First-principles data

GeBrF (Pna21) by DFT-r2SCAN → calculated band-gap energy 3.90 eV
triclinic KCa3GaAl2Ge3O14 (P1) by r²SCAN+rVV10 → atomic volume 13.4 Å^3/atom
tetragonal CsBa2LaNi8P8 (P4/nmm) by DFT-r2SCAN → current spin polarization P (majority minus minority) 0.00 %, smallest principal plasma frequency 0.37 eV, maximum directional plasma frequency ω_p,max 5.08 eV, ρ_0λ 13.9 10⁻¹⁶ Ω m², ρ × λ (best axis) 9.3 10⁻¹⁶ Ω m², ρ × λ (worst-case axis) 815.9 10⁻¹⁶ Ω m²
orthorhombic zinc germanium nitride (Pna21) by DFT-r2SCAN → lattice thermal conductivity along the most conductive direction at 300 K (BTE, r2SCAN) 65.48 W/mK
monoclinic ordered NaGe0.5Si1.5P3 (C2) by DFT-HSE06 → heat of formation -0.29 eV per atom
Ca3MgB8O16 (Pc) by DFT-r2SCAN → magnetic moment per atom 0.00 μ_B/atom
triclinic RbZrF5 (P-1) by PBE0 → heat of formation -3.71 eV per atom
monoclinic Ba8In8O19 (Cm) by Boltzmann equation in r²SCAN → relative coherence contribution to the lattice thermal conductivity at 300 K (BTE, r2SCAN) 25.76 %, max/min LTC anisotropy at 300 K (DFT-r2SCAN + BTE) 1.28, lowest directional κ_L at 300 K (r2SCAN) 1.70 W/mK, average phonon linewidth-to-frequency ratio at 300 K from the Boltzmann transport equation with r2SCAN 4.06 %, mean κ_lat at T = 300 K obtained by solving the phonon Boltzmann equation with r2SCAN force constants 1.90 W/mK
tetragonal LiBTe2 (I-42d) by HSE06+D3 → calculated band-gap energy 1.58 eV
hexagonal lanthanum phosphide (P63/mmc) by DFT-HSE06 → calculated band-gap energy 0.20 eV
orthorhombic Mg2Al2Ge3Te3O20 (Cmm2), temperature: 300, grain: 20 by Boltzmann equation in PET-MAD, on a structure that the potential relaxed and DFT didn't → isotropic average of the lattice thermal conductivity κ_l at 300 K from MLP-based BTE calculations 18.62 W/mK, lattice thermal conductivity along the most conductive direction at 300 K from the Boltzmann transport equation with a machine-learned potential 18.66 W/mK, MLIP-BTE phonon thermal conductivity at 300 K, minimised over all directions 18.55 W/mK, κ_L,max/κ_L,min at 300 K (MLIP, BTE) 1.01, Tr(κ_L)/3 of the isotope-pure crystal at 300 K from the phonon Boltzmann equation with an ML interatomic potential 19.10 W/mK, mean relative phonon linewidth at 300 K (BTE, machine-learning potential) 0.85 %
triclinic Mo8O15N (P-1) by r²SCAN, for the best-conducting or the mean polarisation (remark: above a zero of ε1 at 2.05 eV that is too damped to count) → lowest plasmon resonance energy (max-conductivity or avg. polarization) 11.35 eV
hexagonal HfTaCP (P63mc) by DFT-r2SCAN → bulk modulus K 223 GPa
tetragonal Pt5InAs (P4/mmm) by DFT-r2SCAN → heat of formation -0.40 eV per atom
orthorhombic Cs2WO3(SeO3) (Pnma) by DFT-HSE06 → magnetic moment per atom 0.00 μ_B/atom
tetragonal CuScOSe (P4/nmm), temperature: 600, bands: hse06, doping: 21 by Boltzmann transport with scattering in proportion to the density of states (r²SCAN's bands fitted to HSE06's, with spin-orbit coupling) → thermoelectric power for 10²¹ electrons/cm³ at 600 K assuming a relaxation time inversely proportional to the density of states -138 μV/K, thermoelectric power for 10²¹ holes/cm³ at 600 K assuming a relaxation time inversely proportional to the density of states 98 μV/K
Cu2Ti2GeO8 (C2/m) by r²SCAN+U → atomic volume 10.8 Å^3/atom
orthorhombic K2SrBeI4Br2 (Cmc21) by DFT-HSE06 → calculated band-gap energy 5.07 eV
TiTaO2 (R-3m) by SCAN → magnetic moment per atom 0.00 μ_B/atom
Zr4Al5C7 (P63/mmc) by r²SCAN+rVV10 → minimum plasma energy over polarizations 0.60 eV, intermediate principal plasma energy normalized to the largest 1, solar absorptance α_s (flat surface) 57 %, visible light transmission (VLT) at 10 nm film thickness 41 %, plasmonic figure of merit −ε′/ε″ at 633 nm 0.00, reflectance at 633 nm 32 %
orthorhombic KTaTe3 (Pnma) by DFT-r2SCAN → heat of formation -0.65 eV per atom
orthorhombic Ni5O8 (Imm2) by r²SCAN+U → elastic shear modulus 54 GPa, E-modulus 145 GPa
CaSn6Os2F6 (Fm-3m) by DFT-r2SCAN → magnetic moment per atom 0.00 μ_B/atom
hexagonal Sc2HfTi6 (P6/mmm) by a calculation of the electrons' pair interaction (RPA screening on LDA's bands) → electron-electron repulsion parameter μ 0.31
rhombohedral As3Se2 (R-3m) by vdW-DF3-opt2 → heat of formation -0.03 eV per atom
triclinic NiWB2O7 (P1) by r²SCAN+U → elastic shear modulus 128 GPa, E-modulus 321 GPa
trigonal Mn2TiO6 (P-31m) by r²SCAN+U → elastic shear modulus 138 GPa, E-modulus 348 GPa
cubic Ru2TaIn (Fm-3m), temperature: 300, grain: 20 by r²SCAN+rVV10 → 4-phonon to total scattering rate ratio for heat-carrying modes (phonon BTE, r2SCAN, 300 K) 6.0 %, r2SCAN BTE mean free path Λ_50 at 50% thermal conductivity accumulation at 300 K 47.0 nm
monoclinic Nd3Ni2TaO9 (P21/c) by r²SCAN+U (remark: 4f moments left out) → maximum local magnetic moment 1.66 μB, saturation magnetisation μ_0M_s 0.00 T, magnetic energy difference ΔE = E_other − E_FM (lowest-energy other order) -58.6 meV per magnetic atom
Tl3FeS4 (C2), (100) surface by DFT-r2SCAN → surface energy γ 0.18 J/m^2
triclinic Ba2Ta5Nb10O32 (P1) by r²SCAN, with independent particles → film k at 248 nm 1.36, index of refraction of the film at 248 nm 3.00
rhombohedral Al2C (R-3m) by DFT-r2SCAN → atomic volume 13.2 Å^3/atom